Q: What does MACE-MPA-0 (machine-learned potential) give for Cr1 Zn4 (I4/m) (remark: without LO-TO splitting)?
A: The highest optical phonon frequency at Γ is 174 cm^-1.

Q: What does PBEsol give for Cd3 Mg2 S1 Te4 (Cm) (remark: without LO-TO splitting)?
A: The highest optical phonon frequency at Γ is 298 cm^-1.

Task: estimate the PBEsol result for Al2 As1 In3 Sb4 (I-4m2) (remark: without LO-TO splitting).
Answer: highest optical phonon frequency at Γ 311 cm^-1

Task: estimate the SevenNet-l3i5 (machine-learned potential) result for O8 Sn3 Sr2 (C2/m) (remark: without LO-TO splitting).
Answer: highest optical phonon frequency at Γ 581 cm^-1